Simulation summary

Calculations on CaMg₃F₈ (space group Pm-3m, No. 221) with PET-MAD-S 1.6 (machine-learned potential) (remark: doubtful: the cell and its end members may not have kept one structure) yield a ΔH_mix relative to CaF₂ (Fm-3m) and MgF₂ (Fm-3m) of 38.08 meV/atom.